Calculated properties

CdGeZn [Cmcm] | r2SCAN meta-GGA (remark: doubtful: it relaxed to a cell whose proportions differ from the given one's by over 8%) | lowest optical phonon at the zone centre (negative if imaginary) -63.67 cm⁻¹